formula  space group  system  functional  work function φ [eV]
Heusler InAu$_2$Tm(111) slab  -  top layer Au, then Tm  r2SCAN meta-GGA  4.32
tetragonal Ga$_{10}$NiLa$_2$(101) slab  I4/mmm, tetragonal  top layer La, then Ga  r2SCAN meta-GGA  3.41
Zr4SiC3  P63/mmc  (10-10) surface, ending in Si (out of Zr2SiC2) over 2 Zr (out of Zr4C2), 2 C (out of Zr2SiC2), Zr2Si (out of Zr2SiC2), Zr2C2 (out of Zr4C2), Zr2C2 (out of Zr2SiC2) and Zr2SiC2  r2SCAN meta-GGA  3.28
Ti3CO2  Fddd  (001) surface, ending in half a plane of Ti2O2 over Ti2CO  r2SCAN meta-GGA  2.88
eta-carbide-type Ni$_2$Ti$_4$O(111) slab  -  top layer 3 Ni, then 3 Ti  r2SCAN meta-GGA  4.33
A-site-ordered perovskite Ru₄Cu₃PrO₁₂ (100) surface  -  Cu (out of PrCu₃O₄) termination above 2 O  r2SCAN meta-GGA  4.32
A15 Nb3Si  Pm-3n  (110) surface, ending in Si over Nb  r2SCAN meta-GGA  4.74
orthorhombic Pt$_3$Ge$_2$(010) slab  Cmcm, orthorhombic  top layer Pt, then 2 Ge  r2SCAN meta-GGA  4.99
Sr4MgZn  P4/mmm  (001) surface, ending in Sr over Mg  r2SCAN meta-GGA  2.68
filled skutterudite Fe$_4$YP$_{12}$(110) slab  -  top layer 2 P, then Fe$_2$P$_2$  r2SCAN meta-GGA  4.94
tetragonal Sn$_2$Au$_2$Ba(001) slab  P4/nmm, tetragonal  top layer a half-occupied layer of Ba, then Sn  r2SCAN meta-GGA  2.22
monoclinic Ru$_2$La$_5$(110) slab  C2/c, monoclinic  top layer La, then Ru  r2SCAN meta-GGA  2.58
hexagonal In$_2$Pd$_4$YCa(10$\bar{1}$1) slab  P$\bar{6}$m2, hexagonal  top layer a half-occupied layer of In, then Ca  r2SCAN meta-GGA  3.15
rhombohedral GaLaN(0001) slab  R$\bar{3}$m, rhombohedral  top layer N, then La  r2SCAN meta-GGA  1.65
orthorhombic AgSr(100) slab  Pnma, orthorhombic  top layer Sr, then Ag  r2SCAN meta-GGA  2.34
Zr5Si2Te  I4/mcm  (101) surface, ending in Si over Zr  r2SCAN meta-GGA  3.80
antiperovskite Fe3SnC  Pm-3m  (110) surface, ending in 2 Fe over FeSnC  r2SCAN meta-GGA  4.01
tetragonal Ga$_2$NiZr(101) slab  I4mm, tetragonal  top layer Ni, then 3 Ga  r2SCAN meta-GGA  4.35
ZrAu3  Pmmn  (010) surface, ending in half a plane of ZrAu over 2 Au  r2SCAN meta-GGA  3.85
tetragonal Al$_8$Mn$_4$Sc(100) slab  I4/mmm, tetragonal  top layer ScAl$_4$, then Al  r2SCAN meta-GGA  4.39
orthorhombic W$_3$Ta(001) slab  Cmcm, orthorhombic  top layer W3Ta, then W3Ta  r2SCAN meta-GGA  4.77
orthorhombic Cu$_2$SiTe$_3$(101) slab  Imm2, orthorhombic  top layer 3 Te, then Si  r2SCAN+rVV10  5.50
trigonal Mo$_2$WO$_8$(0001) slab  P$\bar{3}$m1, trigonal  top layer O, then Mo  r2SCAN+rVV10  5.86
Hf2GaSb3  P-4m2  (100) surface, ending in half a plane of HfSb2 over HfGaSb  r2SCAN meta-GGA  4.37